Computed values

CuAu-ordered GaAlAs₂ (P4̄m2), Er-on-Al substitution, an ordered alloy
functional: r2SCAN
Bader charge of the Er atom in charge state 0: 1.70 e

4H-SiC (P63mc), N on C's site next to P on C's site, 4H polytype, charge +1, spin 1/2, on the hexagonal site of C and the hexagonal site of C, about C1 symmetry, nucleus: C with 4 Si at 1.87 to 1.89 Å, 3.26 Å from the atom with the most spin
functional: DD-PBE0 on HSE06 geometries
remark: sensitive to the k-mesh; rough, as it's sensitive to the k-mesh
carbon-13 contact hyperfine coupling: 24.2 MHz
b(¹³C) (where A∥ = a + 2b): 1.64 MHz

Br-loss channel forming SiOBr⁻ in DEA to gaseous SiOBr₂
functional: B2GP-PLYP-D3(BJ)//ωB97X-D3(BJ)
remark: not checked against measurements
thermodynamic threshold (T = 0 K): 0.31 eV

dissociative electron attachment to gas-phase Cu(NH₂) giving NH₂⁻ and Cu
functional: B2GP-PLYP-D3(BJ)//ωB97X-D3(BJ)
remark: not checked against measurements
thermodynamic threshold (T = 0 K): 1.89 eV

amorphous Si3N4 with 4.3 NH2 and 4.3 NH per nm², carrying the product of N-H* + MoCl5 → N-MoCl4* + HCl, reaction MoCl4* + H2 → MoHCl3* + HCl, 1.16 nm² cell, gas at 10 Pa
functional: transition-state theory on optB88-vdW//r2SCAN+rVV10
remark: not checked against measurements; its edge-sharing tetrahedra may be unusually reactive; one patch of a glass that a learned potential made; the adsorbed by-product has given its proton to another atom; the precursor's own reaction is doubtful; the slab has a lower form
log kb (base 10, backward reaction, s⁻¹) at 250 °C: 10.8

amorphous Al₂O₃ with 7.2 OH/nm², reaction OH* + BuCCH → C6H9* + H2O (BuCCH = 1-hexyne), 1.11 nm² cell, gas at 10 Pa
functional: transition-state theory on rev-vdW-DF2//r2SCAN+rVV10
remark: this method missed its lab check on sticking probabilities; one patch of a glass that a learned potential made; the slab has a lower form
log kb (base 10, backward reaction, s⁻¹) at 250 °C: 12.7
decadic logarithm of the reaction probability per incident molecule at 250 °C: -15.8

bare (100) face of TiN, reaction Mo(NtBu)2(NMe2)2 → Mo(NtBu)2(NMe2)* + NMe2* (Mo(NtBu)2(NMe2)2 = bis(tert-butylimido)bis(dimethylamido)molybdenum) at a full inhibitor layer of trimethoxy(propyl)silane (bound by Si(nPr)(OMe)3 → SiC5H13O2* + CH3O*; 1.7 per nm²), 1.78 nm² cell
functional: r2SCAN+rVV10
remark: its electronic state is in doubt
q_Bader of the reacting Ti atom at the transition state: 1.95 e
q_Bader of the reacting Mo atom at the transition state: 2.00 e
q_Bader of the reacting N atom at the transition state: -1.14 e

O vacancy near the amorphous HfO₂/amorphous InGaZnO₄ interface, 0.7 Å into the amorphous HfO2 from interface 2, total charge 0, reaction: the O vacancy + H2 → 2 H on its cations
functional: HISS
remark: one path at one site in one model; not checked against measurements
apparent reaction barrier measured from the isolated neutral site and gaseous H₂: 1.27 eV
ΔEFS vs. neutral site + H₂(g): -0.36 eV

NH2 adsorbed on Ru(0001), with a quarter layer of O in hcp hollows (2×2), coverage 0.99 per nm², intact
functional: vdW-DF2
shortest adsorbate–surface N–Ru distance: 2.13 Å

aqueous oxidation of the Ge-Ge bond of Ge(SiH3)2(OH)-GeH3 (a cluster model of SiGe) by HO2⁻, 3 further explicit waters, etchant at 1 mol/L, one-step oxidation
functional: ωB97M-V/C-PCM//B3LYP-D4
remark: this method missed its lab check
Gibbs free energy of association of the separated reactants into the reactant complex at 25 °C: 6.6 kJ mol⁻¹
Gibbs energy of the transition state relative to the separated reactants (2 Ge-O bonds form, Ge-Ge breaks, O-O breaks and H transfer, 25 °C): 68.0 kJ/mol
relative Gibbs energy of the post-reaction complex (25 °C, separated reactants as zero): -344.2 kJ mol⁻¹

polar orthorhombic ZrO₂ (space group 29) with a cation-site Ce fraction of 6.25%, (001) film at +1% biaxial strain, one quasi-random Zr30Ce2O64 cell, uniform polarization reversal with oxygen crossing the cation planes, through Pbcm
functional: r2SCAN
remark: not checked against measurements
switching barrier Eb: 150.7 meV per formula unit
end-point energy difference of the switching path (final minus initial) at fixed dopant arrangement: -0.1 meV per formula unit
ferroelectric polarization Ps along c, half of the total reversal 2P_s: 71.5 μC/cm2

bare Ge(100) slab with p(2×2) dimer buckling, Cl atom (in BCl2; bonded to B; one of 2 alike) of reacted BCl3 (split into BCl2 (on Ge) and Cl (on Ge)), coverage 0.78 per nm²
functional: PBEsol ΔSCF on r2SCAN+rVV10 geometries
remark: its lab check passed, but had no case like this; other products may be lower; less sure, as electrons probably drifted into a level that the hole pulls down
Cl 2p3/2 BE (vs. E_vac of the adsorbate-free surface, one-point calibration to experiment): 204.68 eV

gas-phase reaction Be(NEt2)2 → Be(NHEt)(NEt2) + C2H4
functional: transition-state theory on ωB97M(2)//PBE0-D3(BJ)
remark: not checked against measurements
log10 of the HPL rate constant k∞ in s⁻¹ at 200 °C: -18.7
log10 of the HPL rate constant k∞ in s⁻¹ at 300 °C: -13.1
log10 of the HPL rate constant k∞ in s⁻¹ at 400 °C: -9.1

Cu, Ga–vacancy pair moving on the Cu sublattice, path: the lowest for long-range travel
functional: RPBE
migration energy ΔEm: 0.71 eV

NdGaO₃ crystallized in a perovskite lattice, stress-free, space group Pnma, pseudocubic axes a ≤ b ≤ c, single domain at 0 K and fixed strain
functional: PBEsol
static relative permittivity along the a axis: 20.0
static permittivity εb: 20.9
total (ionic + electronic) dielectric constant in the c direction: 20.9

fluorinated silicate glass (SiOF) containing 7 at.% F (Si₃₆F₈O₆₈ cell), one HCl molecule, at one cell's bottleneck, in a ring of 11 Si and 11 O atoms, centred 2.2 Å from the nearest atom of the undisturbed glass, closest contact H to F 2.31 Å, at the transition state
functional: r2SCAN+rVV10
remark: the glass is a bond-switching model
highest harmonic frequency of the guest (host atoms fixed): 2910 1/cm
2nd highest harmonic frequency of the guest (host atoms fixed): 370 1/cm
ω_harm of the guest (3rd highest mode, fixed host): 250 1/cm
harmonic vibrational frequency of the guest's 4th highest mode with the glass atoms frozen: 210 1/cm
harmonic vibrational frequency of the guest's 5th highest mode with the glass atoms frozen: 140 1/cm